VASP (PBE) gives the type-B NiSi2/Si interface at a doping concentration of 3 × 10²⁰ cm⁻³ an n-type Schottky barrier height of 0.461 eV, a depth of E_F in the slab's own bands of 0.00 eV, a log₁₀ of the contact resistivity for n-type doping of -8.90 Ω cm² and a log10 of the p-type contact resistance-area product of -9.05 Ω cm².